We ran r²SCAN-L on AgIn$_8$ (space group No. 139) and found that its D(E) averaged from about 0.2 eV below to about 0.2 eV above E$_F$ is 0.450 states/eV per atom.

We ran DFT (r2SCAN) on Al$_4$N$_3$P (space group No. 156) and found that its average volume per atom is 12.4 Å³/atom.

When the (010) surface of Rb5H3Cl2 (space group C2/m) (4.3 Å film) is calculated with DFT (PBEsol) (remark: doubtful: the cells may differ in a second way, such as a distortion that only some of them made, so their differences needn't come from the stated change), the E$_{vac}$ − E$_{CBM}$ is 0.82 eV.

We ran DFT-LDA on the (100) surface of Pb4SnS5 (space group I4/m) (4.6 Å film) and found that its IP is 4.57 eV.

We ran hybrid DFT (HSE06) on the (010) face of InBiS$_2$ (space group No. 12) (slab thickness = 7.4 Å) and found that its calculated bandgap energy is 0.41 eV.

We ran DFT (PBEsol) on Mn$_3$FeNi$_2$ (space group No. 123) and found that its average volume per atom is 11.4 Å³/atom.

We ran SevenNet-l3i5 (machine-learned potential) on MnAu$_2$Ag$_6$ (space group No. 12) and found that its average volume per atom is 17.8 Å³/atom.

When a neutral platinum vacancy ($\mathrm{V_{Pt}}$) in MgScPt (space group No. 62) (24-atom supercell) is calculated with r²SCAN-L, the D(E) averaged from about 0.4 eV below to about 0.4 eV above E$_F$ is 0.722 states/eV per atom.

When a neutral Te-on-S antisite in Pb2SnS2Te (space group P-3m1) (24-atom cell, from the pure elements) is calculated with MACE-MPA-0 (machine-learned potential), the defect formation enthalpy ΔH$_f$ is 0.35 eV.

When a neutral Ag vacancy in FePd9Ag2 (space group P4/mmm) (24-atom cell) is calculated with DFT (PBEsol), the D(E) averaged from about 0.4 eV below to about 0.4 eV above E$_F$ is 1.021 states/eV per atom, the spin polarisation near the Fermi level is -17.62 %, the M$_{tot}$ per cell is 9.569 Bohr magnetons and the largest atomic spin magnetic moment is 3.361 Bohr magnetons.

When Zn substituting for Sn in ScPt2Sn (space group P63/mmc) (1 in 8) is calculated with hybrid DFT (HSE06), the D(E) averaged from about 0.4 eV below to about 0.4 eV above E$_F$ is 0.369 states/eV per atom.

When MgIn$_2$P$_2$ (space group No. 194) is calculated with DFT (PBEsol), the D(E) averaged from about 0.2 eV below to about 0.2 eV above E$_F$ is 0.061 states/eV per atom, the Hill-averaged shear modulus G$_H$ is 32.92 GPa, the Hill-averaged Young's modulus is 83.86 GPa, the elastic stiffness coefficient c$_{11}$ is 111.3 GPa, the elastic stiffness coefficient c$_{12}$ is 37.48 GPa and the elastic stiffness coefficient c$_{13}$ is 32.84 GPa.